Computed values

When silver gallium selenide (AgGaSe2) (P-4m2) is calculated with r²SCAN+rVV10, the elastic constant (C11) is 94.7 GPa, the elastic constant (C12) is 30.3 GPa, the elastic constant (C13) is 53.0 GPa, the elastic constant (C33) is 90.2 GPa, the elastic constant (C44) is 18.4 GPa and the elastic constant (C66) is 7.9 GPa.
When Cu4Au5 (I4/mmm) is calculated with r²SCAN, the computed band gap is 0.00 eV.
We ran r²SCAN on Ir5Rh4 (I4/mmm) and found that its plasma frequency is 7.60 eV, its rms Fermi velocity is 5.52 ×10⁵ m/s, its resistivity times mean free path is 5.09 ×10⁻¹⁶ Ω m², its lowest plasma frequency is 7.42 eV, its highest plasma frequency is 7.68 eV and its resistivity times mean free path along best axis is 5.06 ×10⁻¹⁶ Ω m².
When As12Rh4Sr (Im-3) is calculated with r²SCAN, the absorption of a small sphere in water (400 to 700 nm) is 5.9 μm²/μm³ and the absorption of a small sphere in water (700 to 1350 nm) is 4.6 μm²/μm³.